Simulation summary

Compound  System  Theory  Remark  Binding energy of the Pd 3d5/2 photoemission line (zero at the Fermi level, calibrated using one measured line) [eV]  Binding energy offset of the palladium 3d5/2 photoemission peak from the substrate's own peak [eV]  Initial-state contribution to the Pd 3d5/2 core-level shift relative to the substrate peak [eV]  Final-state contribution to the Pd 3d5/2 core-level shift relative to the substrate peak [eV]
adsorbate-free Pd(111)  surface Pd atom (bonded to 9 Pd, and to Si and Cl of the adsorbate; 0.2 Å above the adsorbate-free surface's top heavy atom) beside reacted Si2Cl6 (split into Cl3Si (on Pd), 2 × Cl (on Pd) and ClSi (on Pd)), surface coverage 0.95 nm⁻²  r²SCAN ΔSCF on r²SCAN+rVV10 geometries  its lab check passed, but had no case like this; other products may be lower  335.77  0.68  0.18  0.50